Calculated properties

Q: What does GGA-PBEsol give for Lu2N (R-3m, No. 166)?
A: The calculated bandgap energy is 0.00 eV.

Q: What does PET-OMat-S (machine-learned potential) give for TaMo3CN (Cm)?
A: The average volume per atom is 12.6 A^3/atom.

Q: What does PET-OMAD-S (machine-learned potential) give for PtCu2Ag (P-6m2, No. 187)?
A: The formation energy from the elements is -0.01 eV/atom.

Q: What does r²SCAN give for B8 aluminum phosphide (under 8 GPa pressure)?
A: The change in cell volume is -6.002 %.

Q: What does rev-vdW-DF2 give for CdI2-type hafnium disulfide?
A: The lowest zone-center optical phonon frequency (negative if imaginary) is 152.9 cm-1.

Q: What does AM05 give for GaZnHf4 (I422, No. 97)?
A: The formation energy from the elements is -0.28 eV/atom.

Q: What does GGA-PBEsol give for CsLaS2O8 (P-3m1)?
A: The bulk modulus B is 21 GPa.

Q: What does r²SCAN give for Hf2YB6 (P6/mmm, No. 191) (in the ScHf2B6 lattice)?
A: The ⟨d_NN⟩ is 2.010 Å and the average of the 12 shortest interatomic distances from the Y site is 2.533 Å.

Task: estimate the GGA-PBEsol result for Ni2PtFeN (P4/mmm, No. 123) (remark: not the ground state).
Answer: ρ_calc 11.84 g/cm3, ⟨d_NN⟩ 2.039 Å, length of lattice vector a 3.779 Å, lattice constant c 3.754 Å and average of the 2 shortest interatomic distances from the Fe site 1.877 Å

Q: What does HSE give for CdLaMg2P3 (P6_3/mmc, No. 194)?
A: The calculated minimum vertical band gap is 1.892 eV, the hole conductivity effective mass (directional harmonic mean) is 0.293 m_e, the Hill shear modulus is 37.25 GPa, the Young's modulus E in the Hill approximation is 94.01 GPa, the elastic tensor component C11 is 133.4 GPa and the elastic tensor component C12 is 49.16 GPa.

Task: estimate the PET-OMAD-S (machine-learned potential) result for Ag2Cd2CaBa (P-3m1, No. 164).
Answer: average volume per atom 27.0 A^3/atom

Q: What does r²SCAN give for Mg3SSe2 (Immm) (+2% biaxial strain in the (001) plane) (remark: without LO-TO splitting)?
A: The highest-frequency Γ mode without LO–TO splitting is 255 cm-1.